DFT results

hexagonal CoGa2Hf6 (P-62m) | r2SCAN | ΔE_f -0.39 eV atom⁻¹
ZrTiZn2 (P4/mmm) | r2SCAN | shear modulus 57.4 GPa | Young modulus 148 GPa | lateral contraction ratio ν 0.29 | crystallographic density D_x 6.69 g/cm³ | modulus of hydrostatic compression 119 GPa | A^U 1.9